Simulation summary

* Cl-adsorbed Pt(110) (θ = 6.9 Cl/nm², initially adsorbate-free surface), simulation cell with a 0.87 nm² cross-section parallel to the surface: r2SCAN+rVV10 (remark: from a provisional projection; its electronic state is in doubt; r2SCAN+rVV10's magnetism here may be an artefact) mean Cl-Pt ICOHP (added Cl bonded to 2 Pt) -2.14 eV, mean Cl-Pt bond order ICOBI (added Cl bonded to 2 Pt) 0.33